Fe$_{6}$AlGe [P4/mmm]
functional: DFT-r2SCAN
energy above competing phases: 32 meV/atom
cohesive energy: 4.53 eV/atom
states at Fermi level: 0.55 per eV per atom

Sr$_{2}$HgP$_{2}$ [I4/mmm]
functional: DFT-r2SCAN
volume: 31 Å³ per atom